Calculated properties

HISS + transition-state theory with a kT/h prefactor run on silicon dangling bond with one oxygen and two silicon neighbors close to the interface of a HfO₂/SiO₂ bilayer on Si(001) (model 2), 0.5 Å into the Si from interface 1, the upper (001) face of Si against SiO2, total charge -1, reaction: Si-H + H in a bond of the channel → bare Si + H2 (remark: one path at one site in one model; the bonds that change differ from those named; an end point may not be fully relaxed; the reactants have a lower arrangement; the same calculation in HSE06 missed its lab check) finished: log10 of the forward rate constant (s⁻¹) from the ZPE-corrected barrier at 125 °C = -3.3, log10 of the forward rate constant (s⁻¹) from the ZPE-corrected barrier at 400 °C = 3.6
RPBE run on substitutional Mg on the Si site at the Si-terminated CoSi₂(111)/β-Si₃N₄(0001) coincidence interface, one solute atom per 0.49 nm², matched at 4:1 surface cells, rotated by 0°, Si3N4 strained by -1.2% and -1.2% (remark: the same calculation in r2SCAN missed its lab check; an idealized interface, with no sites tried inside the Si3N4; depends on the coverage, as the cell is narrow; the fracture surfaces are metastable) finished: ΔW_sep per solute atom (Rice-Wang), solute on the CoSi₂ fracture surface, negative for embrittlement = -0.30 eV
PBE0-D3(BJ)/SMD//B3LYP-D4 run on Si(OH)₃(OCH₂CH₃) + H₃PO₄ reaction leading to CH₃CH₂OH + Si(OH)₃(OP(O)(OH)₂) in an aqueous medium, undissociated molecules at 1 mol/L in pure water, no explicit solvent (remark: checked against only a few measurements) finished: ΔG at 25 °C = -3.3 kJ mol⁻¹
r2SCAN molecular dynamics run on (2×1)-reconstructed Si(100) surface with one H per dimer atom, of which 0.8 per nm² are then replaced with Br, recoil ejection of SiBr from the surface, kick along the outward normal to the group SiBr as a whole, which has 3 Si-Si bonds to the surface and whose Si lies 2.08 Å below the highest atom, 1.18 nm² cell at 0 K, one trajectory after a recoil of 19.06 eV, the departing fragment being the kicked atoms with any ligands that hung on them, less any that have broken away finished: spin moment integrated in the departing fragment's atomic spheres at 9.02 fs = 0.00 μ_B, spin moment integrated in the departing fragment's atomic spheres at 18.4 fs = 0.00 μ_B, spin moment integrated in the departing fragment's atomic spheres at 28.01 fs = 0.00 μ_B, spin moment integrated in the departing fragment's atomic spheres at 37.96 fs = 0.36 μ_B, spin moment integrated in the departing fragment's atomic spheres at 50 fs = 0.00 μ_B, spin moment integrated in the departing fragment's atomic spheres at 60.77 fs = 0.00 μ_B
PBEsol run on Mo (Im3̄m, cubic), ordered alloy with Ag on 1 of 16 Mo sites, neutral Mo15Ag cell of symmetry Pm-3m, in tension along [100], other stresses relaxed finished: true stress σ at a tensile strain of 12.5% = 21.6 GPa, true stress σ at a tensile strain of 15% = 20.0 GPa
PBEsol run on β-Si₃N₄(0001) with 6.0 NH₂/nm² and 6.0 NH/nm², band of the rock of CH3 bonded to N (the 2nd highest in wavenumber of 3 such; 2 modes per cell) at the reacting site before the step N-Hf(NH2)(NMe2)2* + NH3 → N-Hf(NH2)2(NMe2)* + HNMe2 (earlier: Hf(NMe2)4 binds at N-H and loses NMe2 as HNMe2, then NH3 replaces the grafted group's NMe2 with NH2, releasing HNMe2), 1.5 nm² cell (remark: not checked against measurements; rough, from few k-points) finished: per-cell infrared absorption intensity summed over x and y in the surface plane = 11 km/mol
r2SCAN ΔSCF on HSE06 geometries run on SiO₂ on the {0001} faces of 4H-SiC, Si atom (bonded to 2 O at 1.59 to 1.92 Å and 2 C at 1.86 to 1.87 Å; 1.9 Å from the defect's centre; 0.6 Å into the 4H-SiC from the interface at the Si face (0001) of 4H-SiC) at a C vacancy (charge +2; 1.3 Å into the 4H-SiC from the interface at the Si face (0001) of 4H-SiC) in a stack (remark: atoms' shifts narrowly missed their lab check; one small model of the interface; atoms move off their sites; the frozen core made Si's shifts 12% too large in test molecules) finished: Si 2p core-level shift relative to the mean binding energy inside defect-free 4H-SiC = 2.66 eV
PBEsol on r2SCAN+rVV10 geometries run on Ni(111)/w-ZnO(0001)/Ni(111) capacitor in short circuit, 8 cation planes thick, fcc Ni strained to fit the film, abrupt single-domain model (remark: the same calculation in r2SCAN+rVV10 missed its lab check; a band edge is near the Fermi level in r2SCAN+rVV10, so carriers may spill into the film; includes any change in the interface's bonding) finished: n-type SBH difference between polarization states (away from minus toward the electrode) = -0.66 eV
ωB97M-V/SMD//B3LYP-D4 with 12 explicit outer waters run on aqueous [Ni(C₁₀H₁₂N₂O₈)(OH)]³⁻ ion, octahedral, triplet, ligand bound by 2 amine N and 3 carboxyl O; ligand, in any protonation state: ethylenediaminetetraacetate finished: intrinsic atomic orbital charge summed over the explicit outer waters = -0.96 e
optB88-vdW//rev-vdW-DF2 run on RhCl(CO)₂* → Rh(CO)₂* + Cl* on Rh(111) precovered with 5.0 C₂H₅/nm², 1.01 nm² cell (remark: the same calculation in rev-vdW-DF2 missed its lab check on clean surfaces' barriers) finished: transition-state energy relative to the gas-phase reactant = -2.08 eV, ΔΔE_TS (covered − clean, each vs. gas phase) = 1.22 eV
LC-ωPBE-D3(BJ)/SMD//B3LYP-D4 with no outer waters run on reaction [Ge(C₂H₃O₂)(OH)₄]⁻ + C₂H₄O₂ ⇌ [Ge(C₂H₃O₂)₂(OH)₃]⁻ + H₂O in aqueous solution, ligand, in any protonation state: acetate (remark: not checked against measurements, and ωB97M-V/SMD's mean absolute error on binding constants is 9.3 log units) finished: log_10 K (25 °C) = -0.4
rev-vdW-DF2//r2SCAN+rVV10 run on (011̄2)-oriented InF₃ surface, ligand transfer F* + AlCl(CH3)2 → Cl* + AlF(CH3)2, which hands Cl to a top In atom (originally bonded to 6 F; already with 1 Cl in place of as many F), 1.17 nm² cell (remark: not checked against measurements; other bonds change too) finished: reaction energy from the deepest bound state found to the separated products = 2.09 eV
HSE06 ΔSCF on r2SCAN+rVV10 geometries run on clean amorphous Al₂O₃, surface Al atom (bonded to 5 O; 2.4 Å below the adsorbate-free surface's top heavy atom) beside intact adsorbed MeOH, coverage 0.90 per nm² (remark: one small patch, and a learned potential made the glass; at best metastable, as a reacted form is lower) finished: Al 2p3/2 relative binding energy (substrate line set to zero) = 0.29 eV
HSE06 run on wurtzite CdS (P6₃mc, hexagonal), K on the Cd site (K_Cd) (remark: this charge state isn't settled) finished: nearest-neighbour K–S distance, charge state +1 = 2.87 Å, Δr(K) from the lattice site, q = +1 = 1.92 Å, nearest-neighbour K–S distance, charge state -1 = 2.87 Å, Δr(K) from the lattice site, q = -1 = 0.21 Å
RPBE on r2SCAN geometries run on IrAl (Pm-3m), Ti migration by the vacancy mechanism, on Ir's site, paired with a vacancy of Ir (remark: not checked against measurements; an upper bound; activation energies built on it missed their lab check) finished: migration energy for three-dimensional diffusion = 4.37 eV, E_saddle,max (solute hops) − E_min (solute–vacancy pair) = 2.17 eV
PBE0-D3(BJ)//ωB97X-D3(BJ) run on abstraction reaction CrO₂Cl₂ + CH₃ → CrO₂Cl + CH₃Cl in the gas phase (remark: the same calculation in ωB97M-V missed its lab check on transition metals' reaction enthalpies) finished: ΔH_r(T = 298 K) = -71.3 kJ mol⁻¹
PBEsol run on adsorbate-free Ru(0001), band of the C-H stretch of CH3 bonded to N (the 2nd highest in wavenumber of 3 such; one mode per cell) at the reacting site after the step SiMe3* → SiMe2* + Me* (earlier: SiMe3(NMe2) dissociates at its bond to NMe2), 1.0 nm² cell (remark: not checked against measurements; the product may have lower forms) finished: IR band intensity per simulation cell (electric field along the surface normal) = 0.2 km/mol
HSE06 run on monoclinic HfO₂ (P2₁/c, monoclinic), N–Ti defect pair (Nᵢ–Ti_Hf), charge +2, spin 1/2, about C1 symmetry finished: total hafnium spin population = 0.01 electrons, total nitrogen spin population = 0.68 electrons, total oxygen spin population = 0.30 electrons, total titanium spin population = 0.00 electrons
r²SCAN run on MgO, N–Al defect pair (N_O–Al_Mg), in its lowest form at each charge (remark: not checked against measurements) finished: lowest eigenvalue of the elastic dipole tensor in charge state 0 (positive for lattice expansion) = -1.4 eV, intermediate eigenvalue of the elastic dipole tensor in charge state 0 (positive for lattice expansion) = -0.8 eV, maximum eigenvalue of the elastic dipole tensor P_ij for q = 0 (positive = expansive) = -0.8 eV
RPBE//rev-vdW-DF2 run on the reaction WH2Cp2* + O* → WH2(Cp)* + cyclo[CH(O)CHCHCHCH]* on W(110) (remark: an adsorbate's ring lies on the surface, and has nearly left its metal; the saddle is only one stage's, and another may be higher; a lower path, on which other bonds change too, may exist; DFT didn't follow the whole path) finished: activation energy relative to the separately adsorbed reactants = 2.20 eV
r²SCAN run on three-N-backbonded Ga dangling bond plus NH₂ near the interface between SiO₂ and the polar faces of Al₀.₂₅Ga₀.₇₅N, 0.6 Å into the Al0.25Ga0.75N from interface 1, the metal face, (0001), of Al0.25Ga0.75N against SiO2 (remark: one site in one model; the site was built around H, so may be tight; a lower structure may be missing; the passivant also bonds to other atoms; its depth differs with its charge; not checked against measurements) finished: reaction energy for passivation exchanging atoms with gas-phase N₂ and H₂, Fermi level at mid-gap of Al₀.₂₅Ga₀.₇₅N, exothermic negative = -1.43 eV, defect passivation reaction energy from NH₃ evolving 1/2 H₂, exothermic negative, E_F at midgap of Al₀.₂₅Ga₀.₇₅N = -0.44 eV
transition-state theory on rev-vdW-DF2//r2SCAN+rVV10 run on amorphous SiO2 with 4.1 OH per nm², reaction O-H* + O-Ni(acac)* → (O)2Ni* + Hacac (later ligand exchange; following O-H* + Ni(acac)2 → O-Ni(acac)* + Hacac; the grafted Ni is bonded to one O, one OH and one Si of the surface), 1.45 nm² cell (remark: r2SCAN+rVV10 missed its lab check on barriers; a second program differs on some of this step's energies; a spin crossing wasn't calculated; a structure isn't fully relaxed; one patch of a glass that a learned potential made; the products lie above the transition state) finished: decadic logarithm of the kinetic constant for passing over the barrier, k in s⁻¹, at 100 °C = 4.6, decadic logarithm of the kinetic constant for passing over the barrier, k in s⁻¹, at 200 °C = 6.2, decadic logarithm of the kinetic constant for passing over the barrier, k in s⁻¹, at 300 °C = 7.3, decadic logarithm of the kinetic constant for passing over the barrier, k in s⁻¹, at 400 °C = 8.0
HSE06 run on Ge dangling bond back-bonded to three Ge atoms near the GeO₂/Ge(001) interface, 0.9 Å into the Ge from interface 1, total charge 0, reaction: Ge-H + HCl → Ge-Cl + H2 (remark: one path at one site in one model; not checked against measurements) finished: forward energy barrier = 1.72 eV, backward barrier = 1.15 eV, ΔE_rxn = 0.57 eV
r²SCAN run on CdTe (space group F-43m) doped with 2.3×10²⁰ cm⁻³ Al occupying 1.56% of the Cd sublattice, periodic array of neutral dopants, at the undoped r2SCAN+rVV10 lattice, no spin-orbit coupling (remark: not checked against measurements) finished: Fermi level position with respect to the conduction band edge (E_F − E_c) = 0.766 eV
HSE06 ΔSCF on r2SCAN geometries run on amorphous In-Ga-Zn oxide (In:Ga:Zn = 4:1:1), O atom (neighbours Ga at 1.86 Å (which has 4 O), Zn at 2.02 Å (4 O), In at 2.24 Å (5 O), In at 2.43 Å (6 O); 2.14 Å from the defect) at an O vacancy (charge +2; the missing O was bonded to 2 In and 1 Ga; nearest metals In at 2.0 Å, Ga at 2.1 Å, In at 2.7 Å, Zn at 3.1 Å and Ga at 3.1 Å) (remark: not checked against measurements; a learned potential made the glass; without the cell's charged background, about 0.2 eV higher per unit of positive charge) finished: XPS chemical shift ΔE_b of the O 1s level relative to its mean in the defect-free film = 0.69 eV
rev-vdW-DF2 run on reaction Ni(CH2CHCH2)(Cp)* → Ni(CH2CHCH2)* + (Cp)* on Al/Ni-terminated NiAl(110) precovered with 5.3 CH3 per nm², 0.94 nm² cell (remark: this method missed its lab check on clean surfaces' barriers; the saddle has no imaginary mode on a rigid slab; a lower path may have been missed; DFT didn't follow the whole path) finished: transition-state energy relative to the adsorbed reactant = 1.13 eV, transition-state energy relative to the gas-phase reactant = 0.47 eV
LAK on r2SCAN geometries run on In-Ga-Zn oxide (amorphous, 2:1:3 metal atomic ratio), Zn atom (bonded to 4 O at 1.93 to 2.00 Å), defect-free, quenched sample 6 (remark: such values missed their lab check; a learned potential made the glass) finished: electric quadrupole interaction constant C_Q(⁶⁷Zn) = -20.1 MHz
rev-vdW-DF2 run on cyclo[C(CH2C)CHCHCHCH] adsorbed on Ir(100) finished: d(C_ads–Ir_surf), shortest = 1.93 Å, r_max(C–C), adsorbate-internal bonds = 1.52 Å
HSE06 run on ZnO, vacancy–Ag defect pair (Vac_Zn–Ag_Zn), in its lowest form at each charge (remark: not checked against measurements) finished: change in charged-state formation energy at E_F = VBM, q = -1, hydrostatic ΔV/V = -1.5% = 24 meV, change in charged-state formation energy at E_F = VBM, q = -1, hydrostatic ΔV/V = +1.5% = -50 meV, change in defect formation energy at -2% biaxial strain in the (001) plane for charge state -1, with the Fermi level at the VBM = 1 meV, change in defect formation energy at +2% biaxial strain in the (001) plane for charge state -1, with the Fermi level at the VBM = -140 meV, formation energy at -1% strain under [100] uniaxial stress relative to the unstrained crystal, charge state -1, energetically most favourable orientation, Fermi level at the valence band maximum = -25 meV, formation energy at +1% strain under [100] uniaxial stress relative to the unstrained crystal, charge state -1, energetically most favourable orientation, Fermi level at the valence band maximum = -55 meV
r²SCAN run on GaP, vacancy–S defect pair (Vac_Ga–S_P), in its lowest form at each charge (remark: the spin is unsure; not checked against measurements) finished: (−/0) CTL above the VBM = 0.37 eV, d(E_T − E_V)/dp, 0/-1 level = -14 meV/GPa, pressure derivative of the (0/-1) level depth below the conduction-band minimum = -6 meV/GPa
transition-state theory with Eckart tunneling on CCSD(T)//ωB97X-D3(BJ) run on homogeneous gas-phase protolytic reaction between SiF₃CH₃ and HF producing SiF₄ and CH₄ (remark: the same calculation in ωB97M-V missed its lab check on rates) finished: log10 k_HPL at 100 °C (k in cm³/molecule/s) = -35.8, log10 k_HPL at 200 °C (k in cm³/molecule/s) = -31.1, log10 k_HPL at 300 °C (k in cm³/molecule/s) = -28.0, log10 k_HPL at 400 °C (k in cm³/molecule/s) = -25.8
r²SCAN run on O vacancy with added Cl near the interface of orthorhombic HfO₂(100) on amorphous SiO₂, 0.3 Å into the orthorhombic HfO2 from interface 1 (remark: one site in one model; shallow levels aren't counted; the passivant doesn't stay bonded at the defect; includes a wider rearrangement of the stack; its depth differs with its charge) finished: favored charge state at E_F = E_V of orthorhombic HfO₂ = 3 e, stable charge state with the Fermi level at the CBM of orthorhombic HfO₂ = -1 e